Computed values

Sc<sub>2</sub>PtRh<sub>7</sub>In<sub>6</sub> (Pm, No. 6) was studied in HSEsol (remark: doubtful: it includes the strain energy of another functional's geometry), where its formation energy referenced to the R-3m phases of ScRh<sub>4</sub>In<sub>3</sub> and ScPt<sub>4</sub>In<sub>3</sub> equals 7.886 meV per atom.
Within GGA-PBEsol, Sc<sub>2</sub>Pt<sub>7</sub>RhIn<sub>6</sub> (Pm, No. 6) (remark: doubtful: the cell and its end members may not have kept one structure) is found to have a formation energy referenced to the R-3m phases of ScRh<sub>4</sub>In<sub>3</sub> and ScPt<sub>4</sub>In<sub>3</sub> of 4.455 meV per atom.